DFT results

| formula | symmetry | theory | Rh 4d contribution to N(EF) in states per eV per Rh atom | Zn 3d contribution to N(EF) in states per eV per Zn atom | Al 3p contribution to N(EF) in states per eV per Al atom |
|---|---|---|---|---|---|
| RhZnAl4 | #141 | r2SCAN | 0.32 | 0.013 | 0.36 |